Compound  Symmetry  System  Theory  Remark  Result
VCrB7C  Pm  +2.25% biaxial strain in the (001) plane, other dimensions held  MACE-MPA-0 (machine-learned potential)  -  strain energy 14.82 meV per atom; mean biaxial stress (tension positive) 13.26 GPa
CdI2  -  free-standing 2D crystal, -0.8% biaxial strain in its plane  MS2  -  strain energy 0.882 meV per atom; mean in-plane 2D stress (positive = tensile) -0.303 N/m
NbRuO4  Cmmm  -0.5% biaxial strain in the (010) plane  r²SCAN  -  strain energy 1.343 meV per atom; mean biaxial stress (tension positive) -3.434 GPa
ZrTi3MoN5  R3m  -1.6% biaxial strain in the (0001) plane  PET-OMat-S (machine-learned potential)  -  strain energy 5.851 meV per atom; mean biaxial stress (tension positive) -5.922 GPa
LiBiCr4O8  I-4m2  +1.2% uniaxial strain along [100]  SevenNet-l3i5 (machine-learned potential)  doubtful  strain energy 0.476 meV per atom; axial stress under uniaxial loading (tensile positive) 1.061 GPa
In4Ga4SSe7  P3m1  +1.5% biaxial strain in the (0001) plane, other dimensions held  SevenNet-l3i5+D3(BJ) (machine-learned potential)  -  strain energy 3.594 meV per atom; mean biaxial stress (tension positive) 1.387 GPa
CoNiSi2  Pmn21  +1.5% biaxial strain in the (100) plane  SevenNet-l3i5 (machine-learned potential)  doubtful: it relaxed to a cell whose proportions differ from the given one's by over 8%  strain energy 1.583 meV per atom; mean biaxial stress (tension positive) 1.573 GPa
KZnP  P63/mmc  +2% biaxial strain in the (0001) plane  r²SCAN  -  strain energy 8.031 meV per atom; mean biaxial stress (tension positive) 2.848 GPa
Al2InGaTeSe3  -  free-standing 2D crystal, +1% biaxial strain in its plane  LDA  -  strain energy 1.697 meV per atom; mean in-plane 2D stress (positive = tensile) 0.834 N/m
ScPb2TaO6  Amm2  +0.5% uniaxial strain along [001]  PBEsol  -  strain energy 0.148 meV per atom; axial stress under uniaxial loading (tensile positive) 0.687 GPa
TiVO4  Pc  +1.5% biaxial strain in the (010) plane  PET-OMat-S (machine-learned potential)  -  strain energy 4.131 meV per atom; mean biaxial stress (tension positive) 4.126 GPa
ordered AlAs0.5P0.5  P-4m2  -0.5% uniaxial strain along [110]  PBE  -  strain energy 0.146 meV per atom; axial stress under uniaxial loading (tensile positive) -0.392 GPa
YCI  -  sheet, +4.5% uniaxial strain in its plane, at right angles to a shortest lattice vector, other dimensions held  PET-MAD-S 1.6 (machine-learned potential)  -  strain energy 9.813 meV per atom; uniaxial stress (tension positive) 2.949 N/m
SrCaZr2O6  I-42m  +2% uniaxial strain along [001], other dimensions held  PBEsol  -  strain energy 5.703 meV per atom; axial stress under uniaxial loading (tensile positive) 6.911 GPa
HfSnO4  Cmmm  +2% uniaxial strain along [100]  rev-vdW-DF2  -  strain energy 4.750 meV per atom; axial stress under uniaxial loading (tensile positive) 5.953 GPa
InSe  -  free-standing 2D crystal, +1.5% biaxial strain in its plane  PET-OMat-S (machine-learned potential)  -  strain energy 3.127 meV per atom; mean in-plane 2D stress (positive = tensile) 0.895 N/m